Simulation summary

Calculations on silicon-doped tetragonal-phase ZrO₂ (P42/nmc), doping level 6.25% of cation sites (in-plane lattice fixed to the polar phase's (001) plane at -3% biaxial strain, most stable orientation of this phase, one Zr₃₀Si₂O₆₄ special quasirandom structure) with DFT (r2SCAN) (remark: the same calculation in r2SCAN+rVV10 missed its lab check; the tetragonal cell is distorted, and is tetragonal only on average) yield a mean static relative permittivity at constant strain of 28.2, an out-of-plane static k value at fixed strain (4-fold axis perpendicular to the film plane) of 20.4, a smallest principal component of the clamped static dielectric tensor of 19.9, an intermediate principal value of the clamped static dielectric tensor of 30.0 and a highest principal static relative permittivity at constant strain of 34.8. With DFT (r2SCAN), we obtain for lanthanum and titanium co-doped monoclinic HfO₂ (P21/c) on 12.5% and 6.25% of cation sites respectively, with 3.12% of O sites vacant for charge compensation (unstressed, disorder represented by a single Hf₂₆La₄Ti₂O₆₂ quasirandom cell) a mean static relative permittivity at constant strain of 21.1, a smallest principal component of the clamped static dielectric tensor of 17.2, an intermediate principal value of the clamped static dielectric tensor of 22.6 and a highest principal static relative permittivity at constant strain of 23.7. With DFT (r2SCAN), we obtain for tetragonal (P42/nmc) ZrO2 with Sm on 18.8% of the cation sites and compensating vacancies on 4.69% of the O sites (stress-free, one quasi-random Zr26Sm6O61 cell) (remark: the same calculation in r2SCAN+rVV10 missed its lab check; the tetragonal cell is distorted, and is tetragonal only on average; the cell is held, and may deform if free; nearer to cubic than to tetragonal) a mean static relative permittivity at constant strain of 35.2, a smallest principal component of the clamped static dielectric tensor of 30.5, an intermediate principal value of the clamped static dielectric tensor of 35.8 and a highest principal static relative permittivity at constant strain of 39.2. With r2SCAN+rVV10, we obtain for polar orthorhombic (Pca21) ZrO2 with Sc on 6.25% of the cation sites and compensating vacancies on 1.56% of the O sites ((111) film at +1% biaxial strain, one quasi-random Zr30Sc2O63 cell) (remark: not checked against measurements) a mean static relative permittivity at constant strain of 26.2, a static dielectric constant normal to the film at fixed strain of 25.3, an average high-frequency dielectric constant ε∞ of 5.00, a long-axis (a) static dielectric constant, strain-clamped of 21.7, a static relative permittivity εr along the b axis at constant strain of 27.5 and a static k value along the polar c axis at fixed strain of 29.5.